Simulation summary

[DFT-r2SCAN] low-density a-InGaZnO4 (ρ = 5.53 g/cm³), O atom (neighbours Zn at 1.96 Å (which has 4 O), Zn at 2.14 Å (4 O), In at 2.14 Å (6 O), In at 2.21 Å (3 O); 2.95 Å from the defect) at an O vacancy (charge 0; the missing O was bonded to 2 In and 1 Zn; nearest metals In at 1.6 Å, In at 1.9 Å, Zn at 3.4 Å, Zn at 3.4 Å and Zn at 3.5 Å) (remark: such values missed their lab check; a learned potential made the glass): ¹⁷O NMR quadrupolar coupling parameter C_Q = 2.08 MHz, quadrupolar asymmetry parameter ηQ = 0.50
[scalar-relativistic ωB97M-V] isolated neutral Sr–Pb atom pair, lowest electronic state found, relative to the separate atoms (remark: not checked against measurements): V(r = 0.35 Å) = 10557.7 eV, V(r = 0.4 Å) = 7287.2 eV, V(r = 0.45 Å) = 5116.6 eV, V(r = 0.5 Å) = 3656.7 eV, V(r = 0.6 Å) = 2008.9 eV, V(r = 0.7 Å) = 1186.3 eV
[r2SCAN-D4//ωB97X-D3(BJ)] the gas-phase dissociation HfF(NMe2)3 → HfF(NMe2)2 + NMe2 (remark: not checked against measurements): bond dissociation energy at 0 K = 3.83 eV
[r2SCAN-D4//PBE0-D3(BJ)] gas-phase reaction Si(NCO)(OMe)3 → Si(OMe)3 + NCO (remark: not checked against measurements): ΔH_diss(298 K) of the bond = 512.2 kJ/mol
[HISS] beta-trisilicon tetranitride (space group P63/m), Zr_{Si} center, net spin 1 μB at charge -1 and 0 μB at charge -2: offset ΔQ of the potential energy curve minima for charge states -1 and -2 = 2.39 amu^½ Å, maximum atomic displacement between charge states -1 and -2 = 0.24 Å
[scalar-relativistic CCSD(T)] isolated neutral B–Ga atom pair, lowest electronic state found, relative to the separate atoms (remark: not checked against measurements): V(r = 0.35 Å) = 885.7 eV, V(r = 0.4 Å) = 642.6 eV, V(r = 0.45 Å) = 470.9 eV, V(r = 0.5 Å) = 345.0 eV, V(r = 0.6 Å) = 188.8 eV, V(r = 0.7 Å) = 109.7 eV
[DFT-HSE06] AuCu3-type YPd3, r2SCAN structure: ρ₀λ figure of merit in the constant-mean-free-path approximation = 16.7 ×10⁻¹⁶ Ω m²
[RPBE ΔSCF on r2SCAN+rVV10 geometries] bare (110)-oriented molybdenum surface, C atom (in C10H24MoN3; bonded to 3 H and N; one of 2 alike) of reacted Mo(NtBu)2(NMe2)2 (split into C10H24MoN3 (on Mo) and C2H6N (on Mo)), coverage 0.65 per nm² (remark: its lab check passed, but had no case like this; other products may be lower): EB(C 1s) (EF = 0, calibrated to one experimental line) = 285.44 eV
[DFT-PBEsol] interstitial O in a stack of amorphous HfO2 between TiN(001) electrodes with 5.2 more O per nm², 1.8 Å from the electrode's outer plane at interface 2, 8.6×10¹³ per cm² (remark: one site in one model; the defect moves or rebonds away from this site; includes a wider rearrangement of the stack; only its sign was checked against measurements): ΔΦe, positive for increasing effective work function = 0.21 eV
[binary-encounter-Bethe (BEB) theory on Hartree-Fock orbitals with an ωB97M-V threshold] gaseous SiCl2(OMe2), name: dichloro(dimethyl ether)silicon (remark: not checked against measurements): total electron impact ionisation cross-section at 10 eV = 0.361 Å², total electron impact ionisation cross-section at 12 eV = 0.917 Å², total electron impact ionisation cross-section at 15 eV = 2.67 Å², total electron impact ionisation cross-section at 20 eV = 6.20 Å², total electron impact ionisation cross-section at 30 eV = 11.4 Å², total electron impact ionisation cross-section at 50 eV = 15.6 Å²
[r2SCAN + harmonic transition-state theory] Al(N)3 dangling-bond defect near the interfaces of Si3N4 with the polar faces of Al0.25Ga0.75N, 0.7 Å into the Al0.25Ga0.75N from interface 1, the metal face, (0001), of Al0.25Ga0.75N against Si3N4, total charge +1, reaction: Al-H + H on an anion → bare Al + H2 (remark: one path at one site in one model; only H's modes are counted; no tunnelling; not checked against measurements): hydrogen-to-deuterium isotope effect on the forward reaction rate at 125 °C = 2.1, hydrogen-to-deuterium isotope effect on the forward reaction rate at 400 °C = 1.5, KIE (kH/kD) of the reverse reaction at 125 °C = 1.4, KIE (kH/kD) of the reverse reaction at 400 °C = 1.4
[DFT (LDA)] tetragonal (P42/nmc) HfO2, clamped to the polar phase's (001) plane at -1% biaxial strain, in its own lowest orientation (remark: the same calculation in r2SCAN+rVV10 missed its lab check): total energy difference with respect to the Pca2_1 ferroelectric film = 69.3 meV per formula unit